DFT results

Crystal; Symmetry; System; Theory; Remark; Ta-rich equilibrium activation enthalpy of diffusion via V_Ta, with its most stable site as the zero of energy [eV]; Q (V_Ta mechanism, equilibrium, Si-rich, from the most stable site) [eV]
TaSi2; P6222; Ir dissolved, chemical-potential range limited by precipitation of the pure elements or by vacancies forming spontaneously, without other compounds as competing phases; PBEsol on r2SCAN geometries; "the same calculation in r2SCAN missed its lab check; this route is in doubt"; 9.81; 7.03